With r2SCAN meta-GGA, we obtain for a self-trapped electron polaron in stannite-type Cu2GeS4Zn (remark: no self-trapped carrier was found) an energy gain upon self-trapping of 0.00 eV.
Calculations on a self-trapped electron polaron in Ag2ErSe4Tb (space group No. 35) with r2SCAN meta-GGA (remark: no self-trapped carrier was found) yield an energy gain upon self-trapping of 0.00 eV.
With r2SCAN meta-GGA, we obtain for a self-trapped electron polaron in CuFSeSr (space group No. 129) (remark: no self-trapped carrier was found) an energy gain upon self-trapping of 0.00 eV.
Calculations on a self-trapped hole in ScSbTe3 (space group Pnma) with r2SCAN+rVV10 (remark: no self-trapped carrier was found) yield an energy gain upon self-trapping of 0.00 eV.
Calculations on hole self-trapping in AlBaNbO5 (space group No. 15) with r2SCAN meta-GGA yield an energy gain upon self-trapping of 0.91 eV, a trap level above the valence band edge of 2.42 eV, a distortion energy E_dist of 1.51 eV and a hopping barrier of 0.47 eV.
With r2SCAN meta-GGA, we obtain for a self-trapped hole in AgSbF6 (space group Ia-3) an energy gain upon self-trapping of 0.94 eV, a trap level above the valence band edge of 2.00 eV, a distortion energy E_dist of 1.06 eV and a hopping barrier of 0.25 eV.
With r2SCAN meta-GGA, we obtain for a self-trapped electron polaron in orthorhombic Cu2Se4SiZn (remark: no self-trapped carrier was found) an energy gain upon self-trapping of 0.00 eV.
With r2SCAN meta-GGA, we obtain for a self-trapped hole in LiTaO2 (space group P63/mmc) (remark: no self-trapped carrier was found) an energy gain upon self-trapping of 0.00 eV.
Calculations on hole self-trapping in 2H delafossite AgAlO2 with r2SCAN meta-GGA (remark: no self-trapped carrier was found) yield an energy gain upon self-trapping of 0.00 eV.
With r2SCAN meta-GGA, we obtain for hole self-trapping in 24R-CSi (remark: no self-trapped carrier was found) an energy gain upon self-trapping of 0.00 eV.
With r2SCAN meta-GGA, we obtain for a self-trapped electron polaron in N8Si6Sr (space group No. 44) (remark: the carrier may be free) an energy gain upon self-trapping of 0.39 eV, a level position below the CBM of 1.19 eV and a distortion energy E_dist of 0.80 eV.
With r2SCAN meta-GGA, we obtain for hole self-trapping in tetragonal double perovskite Ba2O6TaY an energy gain upon self-trapping of 0.49 eV, a trap level above the valence band edge of 1.63 eV, a distortion energy E_dist of 1.14 eV and a hopping barrier of 0.22 eV.
Calculations on a self-trapped electron polaron in Bi3O7Sb (space group No. 2) with r2SCAN meta-GGA yield an energy gain upon self-trapping of 0.17 eV, a level position below the CBM of 1.20 eV and a distortion energy E_dist of 1.03 eV.
Calculations on hole self-trapping in Cu2S4SnZn (space group No. 82) with r2SCAN meta-GGA (remark: no self-trapped carrier was found) yield an energy gain upon self-trapping of 0.00 eV.
With r2SCAN meta-GGA, we obtain for a self-trapped hole in stannite Cu2CdSnS4 (space group I-42m) (remark: no self-trapped carrier was found) an energy gain upon self-trapping of 0.00 eV.
Calculations on a self-trapped electron in YScSe3 (space group C2/m) with r2SCAN+rVV10 (remark: no self-trapped carrier was found) yield an energy gain upon self-trapping of 0.00 eV.
Calculations on a self-trapped hole in C20H14O2 (space group P-1) with r2SCAN+rVV10 yield an energy gain upon self-trapping of 0.09 eV, a trap level above the valence band edge of 0.31 eV and a distortion energy E_dist of 0.22 eV.
With r2SCAN meta-GGA, we obtain for a self-trapped electron in GaAl2As3 (space group Cc) (remark: no self-trapped carrier was found) an energy gain upon self-trapping of 0.00 eV.
With r2SCAN meta-GGA, we obtain for hole self-trapping in O7TaY3 (space group No. 20) an energy gain upon self-trapping of 0.67 eV, a trap level above the valence band edge of 1.97 eV and a distortion energy E_dist of 1.30 eV.
Calculations on hole self-trapping in CaSeSrTe (space group No. 160) with r2SCAN+rVV10 (remark: no self-trapped carrier was found) yield an energy gain upon self-trapping of 0.00 eV.
With r2SCAN+rVV10, we obtain for a self-trapped electron in P2TeS6 (space group R3) an energy gain upon self-trapping of 0.56 eV, a level position below the CBM of 1.29 eV and a distortion energy E_dist of 0.73 eV.
With r2SCAN meta-GGA, we obtain for a self-trapped electron polaron in NaS2 (space group No. 122) an energy gain upon self-trapping of 0.69 eV, a level position below the CBM of 1.81 eV and a distortion energy E_dist of 1.12 eV.
Calculations on a self-trapped electron polaron in kermesite (OS2Sb2) (space group No. 2) with r2SCAN+rVV10 (remark: no self-trapped carrier was found) yield an energy gain upon self-trapping of 0.00 eV.
With r2SCAN meta-GGA, we obtain for hole self-trapping in α-F3Ga an energy gain upon self-trapping of 1.77 eV, a trap level above the valence band edge of 4.12 eV, a distortion energy E_dist of 2.35 eV and a hopping barrier of 0.19 eV.